| Formula | Symmetry | System | Theory | Remark | Result |
|---|---|---|---|---|---|
| cleavage of the PdH–H bond in gas-phase PdH2 | - | - | ωB97M-V//ωB97X-D3(BJ) | not checked against measurements; a species has a lower, rearranged form | D_0 1.08 eV |
| a-HfO2 (6.7 OH/nm²) | - | reaction O-H* + Hf(NMe2)4 → O-Hf(NMe2)3* + HNMe2 (Hf(NMe2)4 = tetrakis(dimethylamido)hafnium) at a full inhibitor layer of trichloro(propyl)silane (bound by Si(nPr)Cl3 + H* → SiC3H7Cl2* + HCl; 2.5 per nm²), less one molecule per cell,, 1.19 nm² surface unit cell, gas-phase pressure of 10 Pa | transition-state theory on optB88-vdW//r2SCAN+rVV10 | not checked against measurements; a surface atom is drawn up, over an unknown barrier; from a constrained structure, not a true saddle; one patch of a glass that a learned potential made; the top may be a constrained point on the way into the layer; with estimated vibrations | log10 of the net turnover frequency in s⁻¹ at 150 °C, neglecting competing reactions -4.1; log10 of the net turnover frequency in s⁻¹ at 250 °C, neglecting competing reactions -4.4; log10 of the net turnover frequency in s⁻¹ at 350 °C, neglecting competing reactions -4.5 |
| single hydrogen atom at an oxygen vacancy site in amorphous In-Sn-Zn oxide, cation ratio In:Sn:Zn = 3:1:2 | - | H attached to both In (1.86 Å) and Zn (1.91 Å), 2.58 Å from the closest O, charge state q = -1 | r²SCAN | a learned potential made the glass; this method's wavenumbers just missed their lab check | wavenumber of the stiffest harmonic H mode 1423 cm^-1; H Bader charge -0.46 e |
| the gas-phase dissociation TeH(SiMe3) → Te(SiMe3) + H | - | - | ωB97M-V//ωB97X-D3(BJ) | not checked against measurements | D_0 2.71 eV |
| gas-phase DEA reaction TaO2I + e⁻ → TaOI + O⁻ | - | - | B2GP-PLYP-D3(BJ)//ωB97X-D3(BJ) | not checked against measurements; a ground state's spin is unsure | thermochemical onset at 0 K 5.77 eV |
| gas-phase reaction HfF4(C2H4) → HfF4 + C2H4 | - | - | a collision-limit estimate on ωB97M(2)//PBE0-D3(BJ) | not checked against measurements | log10 of an upper bound on the high-pressure rate constant in s⁻¹ at 200 °C 12.6 |
| AlN:Ca,Si (8.33 and 8.33 cat%, respectively), layered hexagonal structure with the layers fixed flat | - | 0% biaxial strain relative to the wurtzite phase's (0001) plane, one Al40Ca4Si4N48 SQS cell | r2SCAN+rVV10 | - | average effective coordination number of Al 3.5; mean bond distance of Al to its bonded neighbours 1.826 Å; average effective coordination number of Ca 4.4; mean bond distance of Ca to its bonded neighbours 2.123 Å; average effective coordination number of Si 3.6; mean bond distance of Si to its bonded neighbours 1.754 Å |
| cubic W | Pm-3n | tungsten vacancy (V_W) diffusion, diffusion of a constituent element | RPBE on r2SCAN geometries | not checked against measurements | migration energy for three-dimensional diffusion 2.77 eV |
| halite-type AlN with scandium replacing 12.5% of the host cations | - | fully relaxed, single Al42Sc6N48 SQS | r2SCAN+rVV10 | the same calculation in HSE06 missed its lab check | theoretical band gap (counting any defect levels) 3.1 eV |
| clean Ir(111) | - | N atom (bonded to 2 C and Hf, and to Ir of the surface; one of 2 alike) of intact adsorbed Hf(NMe2)4, adsorbed at an areal density of 0.98/nm² | r2SCAN ΔSCF on r2SCAN+rVV10 geometries | its lab check passed, but had no case like this | N 1s XPS peak position on a Fermi-referenced binding-energy scale calibrated with one measured line 397.95 eV |
| reaction MoCl2* + H* → MoCl* + HCl* on Mo/Si-terminated tetragonal MoSi2(110) | - | - | optB88-vdW//rev-vdW-DF2 | this method puts whole depositions too far uphill | energy of reaction with all species adsorbed separately 1.75 eV |
| atomic H adsorbed on GaAs(100)-(2×2), ending in As-S pairs | - | areal density of adsorbates: 0.78 nm⁻² | RPBE-D3//r2SCAN+rVV10 | not checked against measurements; a bond of the surface opens | adsorption energy E_ads (negative = exothermic) -1.85 eV; E_ad referenced to 0.5 H2 0.44 eV |
| melt-quenched amorphous InGaZnO4 (quench rate 3 K/ps) | - | O atom (bonded to 2 In and 1 Ga; 3.87 Å from the defect) at interstitial H (charge -1; as a hydroxyl; nearest metals Zn at 2.3 Å, Zn at 2.5 Å, In at 2.6 Å, In at 2.6 Å and Ga at 3.0 Å) | HSE06 on r2SCAN geometries | such values missed their lab check; a learned potential made the glass; it may ionize in a larger cell; metals trap two of the electrons, and in HSE06 such forms are almost never as stable as charge +1 | C_Q(¹⁷O) 5.82 MHz |
| orthorhombic NiSi | Pnma | He at a vacancy trap on the Ni sublattice, He neighbors: 6 Si + 4 Ni, incl. vacancy formation energy, μ(He) from He(g), μ(Ni) from elemental Ni | PBEsol on rescaled r2SCAN geometries | not checked against measurements | dissolution energy neglecting zero-point vibrations 4.14 eV; solution energy with zero-point vibrational energy (ZPVE) evaluated at the r2SCAN level 4.25 eV |
| 6-fold site of α-AlF3(01-12) | - | ligand transfer F* + Hhfac → hfac* + HF, which hands hfac to a top Al atom (originally bonded to 6 F), cell area 1.92 nm² | r2SCAN+rVV10 | - | bond length of the newly formed O–Al bond in the product state 1.79 Å |
| a 3-atom Ni cluster on bare WC(0001), ending in W | - | unreacted with the surface | r2SCAN+rVV10 | this method missed its lab check | energy of the heaped or upright form less the flat-lying form 2.39 eV |